Simulation summary

| formula | space group | system | theory | result | measured |
|---|---|---|---|---|---|
| Al3GaO4 | C2, No. 5 | +2% biaxial strain in the (001) plane | HSE06 | theoretical band gap 3.36 eV | - |
| RhAgNiAl5 | P3m1, No. 156 | at 6 GPa | r2SCAN | volume 14.5 Å³ per atom | - |
| Ta2Nb3Ti2 | R-3m | on the lattice of Ta2W3Ti2 | PBEsol | density of states within about 0.2 eV of the Fermi level 1.598 states/eV per atom | - |
| BaSrPbF6 | Imm2 | +1% uniaxial strain along [100] | PET-OMat-S (machine-learned potential) | energy relative to the unstrained cell 0.374 meV/atom; uniaxial stress, positive in tension 0.662 GPa | - |
| Ta8Si | I4/mmm, No. 139 | - | HSE06 | volume 17.6 Å³ per atom | - |
| WCo4Al5 | P4/mmm, No. 123 | - | BEEF-vdW | volume 12.4 Å³ per atom | - |
| Au2Ni2In2BiSb | Pm, No. 6 | - | r2SCAN | energy of formation -0.13 eV per atom | - |
| 1T-Sc2CCl2 | P-3m1 | - | HSE06+D3(BJ) | mean electron mass 0.55 electron masses | - |
| CuZnAs | P63mc | -1.5% biaxial strain in the (11-20) plane | r2SCAN | volume 17.4 Å³ per atom | - |
| Ni2MnGa | I4/mmm, No. 139 | at 15 GPa | PBEsol | mean Fermi velocity 3.809 10⁵ m/s; largest spin moment on one atom 3.073 μB; magnetocrystalline anisotropy (positive for an easy axis) -0.137 meV/atom; magnetocrystalline anisotropy per volume (positive for an easy axis) -2.027 MJ/m³; orbital moment of the most magnetic element 0.023 μB | Ni2MnGa (martensite) at ambient pressure: magnetic anisotropy constant = 0.117 MJ/m³ (single crystal, uniaxial constant Ku, martensite phase); Ni2MnGa (tetragonal martensite) at ambient pressure: ordered moment = 2.83 μB (for Mn, extrapolated to 0 K by fit, polarised neutron scattering) |
| SrPdBr6 | R-3 | - | LDA | volume 27.6 Å³ per atom | - |
| Y3Ru2Sn | P4/mmm, No. 123 | - | PET-OMat-S (machine-learned potential) | shear modulus (Hill average) 37.66 GPa; Young's modulus (Hill average) 98.54 GPa; elastic constant C11 159.3 GPa; elastic constant C12 56.63 GPa; elastic constant C13 60.45 GPa; elastic constant C33 108.6 GPa | - |
| RbCN | Pmmn, No. 59 | - | HSE06 | transverse speed of sound in a polycrystal 1.406 km/s; elastic Debye temperature 157.2 K | - |
| CsBiTe2 | R3m, No. 160 | - | LDA | mean electron mass 0.14 electron masses | - |
| Mo4ZrSTe9 | Cm, No. 8 | - | HISS | theoretical band gap 0.00 eV | - |
| Ni3Tl2SeS | R3m | - | LDA | density of states within about 0.2 eV of the Fermi level 0.662 states/eV per atom | - |